Calculated properties

r2SCAN meta-GGA gives YScMgCd (space group F-43m) an E_form of -0.21 eV per atom. DFT (PBE) gives NbIr2B2 (space group Cc) an E_form of -0.50 eV per atom. r2SCAN meta-GGA gives NaCoNiAs2 (space group I-4m2) an E_form of -0.35 eV per atom. HSEsol gives Li4TiS4 (space group P-43m) an E_form of -1.42 eV per atom. r2SCAN+rVV10 gives Cs2AgCrI6 (space group Fm-3m) an E_form of -1.03 eV per atom. r2SCAN+rVV10 predicts that Cu3PSeS3 (space group Pmn21) has an E_form of -0.32 eV per atom. DFT (PBE) predicts that Tm4Nb2O11 (space group P-1) has an E_form of -3.27 eV per atom. r2SCAN meta-GGA predicts that Fe2UO6 (space group P-31c) has an E_form of -2.25 eV per atom. r2SCAN+rVV10 gives NaNiF3 (space group Pnma) an E_form of -2.60 eV per atom. r2SCAN meta-GGA predicts that Sr2LuAlO5 (space group Ima2) has an E_form of -3.34 eV per atom. r2SCAN meta-GGA predicts that RbBaBr3 (space group Pnma) has an E_form of -2.31 eV per atom. r2SCAN+U gives Ruddlesden-Popper Sr2MnO4 an E_form of -2.74 eV per atom. r2SCAN+U+rVV10 predicts that RaMnO(BO3) (space group P-6) has an E_form of -2.60 eV per atom. r2SCAN meta-GGA gives Ti5SiAs2 (space group Fmmm) an E_form of -0.92 eV per atom. r2SCAN+U gives Cs3CoO4 (space group I-42m) an E_form of -1.26 eV per atom. r2SCAN meta-GGA gives AgFeF4 (space group R-3) an E_form of -2.12 eV per atom. r2SCAN meta-GGA predicts that Cs2CuAuO2 (space group Fmmm) has an E_form of -1.01 eV per atom. DFT (PBE) predicts that cubic tungsten trioxide has an E_form of -2.13 eV per atom. Measurements on WO3 (Pm-3m) find a formation enthalpy of -843 kJ/mol, or -2.18 eV/atom (ReO3 type). r2SCAN meta-GGA gives Sr4GeAs4 (space group P-43n) an E_form of -1.19 eV per atom. r2SCAN meta-GGA gives MnRh3C (space group Pm-3m) an E_form of -0.13 eV per atom. DFT (PBE) gives ZrRuGe (space group Ima2) an E_form of -0.79 eV per atom. DFT (PBE) gives Rb4Sn9 (space group I4mm) an E_form of -0.23 eV per atom. r2SCAN meta-GGA gives Sr2Au3Cd14 (space group R-3m) an E_form of -0.27 eV per atom. r2SCAN meta-GGA predicts that Be5NiN3 (space group P-6m2) has an E_form of -0.75 eV per atom. DFT (PBE) gives MgNiGa2 (space group Cmcm) an E_form of -0.33 eV per atom. HSE06 hybrid DFT gives Sr24P13N35 (space group Cm) an E_form of -1.02 eV per atom. r2SCAN meta-GGA gives UHf2ZrN4 (space group P-6m2) an E_form of -1.85 eV per atom. r2SCAN0 predicts that CsBaF3 (space group R3c) has an E_form of -3.66 eV per atom. r2SCAN+rVV10 gives YCBr (space group C2/m) an E_form of -1.31 eV per atom. HSE06 hybrid DFT predicts that palladium(II) fluoride (PdF2) (space group I41/amd) has an E_form of -1.33 eV per atom. Experimentally, PdF2 (phase not stated) has a formation enthalpy of -468.6 kJ/mol (298.15 K). r2SCAN meta-GGA gives Gd2AlGe2 (space group P4/mbm) an E_form of -0.77 eV per atom. r2SCAN meta-GGA predicts that Mg2Hf5O12 (space group P-1) has an E_form of -3.58 eV per atom.